compound; space group; case; theory; result
L12 PbPd3; -; (110) facet; r2SCAN; E_surf 1.28 J/m2
tetragonal CdLi2Se4Si; I-42m, no. 121; -; r2SCAN; volume per atom 23.9 A^3/atom
rhombohedral Ca4Sn3Te7 (calcium tin telluride); R-3m, no. 166; hydrogen in an interstitial position; r2SCAN+rVV10, against HSE06's band edges; "donor ionization energy 1.28 eV; acceptor energy level EA measured from the top of the valence band 0.31 eV; deepest defect level measured from the nearest band edge 0.31 eV; H⁺ interstitial formation energy at the valence band edge 1.66 eV"
tetragonal HfTi3N4 (hafnium titanium nitride); I4/mmm, no. 139; -; r2SCAN; calculated electronic band gap 0.00 eV
tetragonal OsBeSi (osmium beryllium silicide); I4mm, no. 107; -; RPA on RPBE's orbitals, for r2SCAN's lowest face; E_surf (RPA) 2.67 J/m2
MnTi2O5; Cmcm; -; HSE06; calculated electronic band gap 2.69 eV
orthorhombic S3SeW2; Pbcm, no. 57; -; HSE06; "calculated direct gap Eg^dir 1.81 eV; calculated band gap with SOC 1.46 eV"
Ca2Mo3O8; P63mc; -; r2SCAN; formation energy from the elements -2.51 eV atom⁻¹